Calculated properties

Calculations on an atomically thin sheet of Hf2S4Se2Zr (+3.2% uniaxial strain along the shortest lattice vector) with GGA-PBE yield an electron affinity χ of 5.06 eV.
Calculations on an atomically thin sheet of S2V (+1% equibiaxial in-plane strain) with PBEsol+U yield an electron affinity χ of 5.88 eV.
With RPBE, we obtain for an atomically thin sheet of CdCl4Mg (+0.8% equibiaxial in-plane strain) an electron affinity χ of 3.88 eV.
With r²SCAN, we obtain for an atomically thin sheet of MoS4W an electron affinity χ of 5.84 eV.
Calculations on an atomically thin sheet of MoSeTe with rSCAN (remark: doubtful) yield an electron affinity χ of 4.46 eV.
With rSCAN, we obtain for an atomically thin sheet of SSeZr (+1% equibiaxial in-plane strain) (remark: doubtful) an electron affinity χ of 5.08 eV.
Calculations on an atomically thin sheet of HfPtSSe3 with GGA-PBE (remark: doubtful) yield an electron affinity χ of 4.82 eV.
With GGA-PBE, we obtain for an atomically thin sheet of SSe3W2 (remark: doubtful) an electron affinity χ of 3.34 eV.
Calculations on an atomically thin sheet of AlN with PBEsol+D3(BJ) yield an electron affinity χ of 2.43 eV.
With GGA-PBEsol, we obtain for an atomically thin sheet of O2W an electron affinity χ of 4.89 eV.
With HSE06@PBE, we obtain for a sheet of LaYGeI2 (+1.5% biaxial strain in its plane) (remark: doubtful) an electron affinity χ of 4.18 eV.
With GGA-PBEsol, we obtain for an atomically thin sheet of PtSe2 (uniaxial ΔL/L0 = -2.4% along the in-plane direction orthogonal to a shortest lattice vector) an electron affinity χ of 4.32 eV.
Calculations on an atomically thin sheet of CuF2 with r²SCAN yield an electron affinity χ of 6.42 eV.
With GGA-PBEsol, we obtain for an atomically thin sheet of PtS2Se2Zr (+0.75% equibiaxial in-plane strain) (remark: doubtful) an electron affinity χ of 4.80 eV.
With LAK, we obtain for an atomically thin sheet of SSc6Se4Te4 (remark: doubtful) an electron affinity χ of 4.82 eV.
Calculations on an atomically thin sheet of ClCrO (+2.4% equibiaxial in-plane strain) with RPBE+U yield an electron affinity χ of 5.40 eV.
Calculations on an atomically thin sheet of Bi2Br3I3 with HSE06@PBE (remark: doubtful) yield an electron affinity χ of 3.86 eV.
With GGA-PBE, we obtain for a sheet of MnFeP2S6 an electron affinity χ of 4.42 eV.
With r²SCAN, we obtain for an atomically thin sheet of MnPS3 (remark: not the ground state) an electron affinity χ of 4.83 eV.
With AM05, we obtain for an atomically thin sheet of In2S3Sb2SeTe2 (remark: doubtful) an electron affinity χ of 3.90 eV.
Calculations on an atomically thin sheet of GaIn3S4 with GGA-PBE (remark: doubtful) yield an electron affinity χ of 4.42 eV.
With GGA-PBE, we obtain for an atomically thin sheet of InTe an electron affinity χ of 4.05 eV.
Calculations on an atomically thin sheet of PbS2Sn (+0.75% equibiaxial in-plane strain) with GGA-PBE (remark: doubtful) yield an electron affinity χ of 3.32 eV.
With GGA-PBE, we obtain for a sheet of WMoO4 an electron affinity χ of 5.31 eV.